DFT results

monoclinic RbVTcO5 [C2/c] by r²SCAN+U → average volume per atom 14.3 Å3/atom
monoclinic LiNdS2 [Cm] by DFT-HSE06 (remark: 4f levels left out) → theoretical bandgap 0.93 eV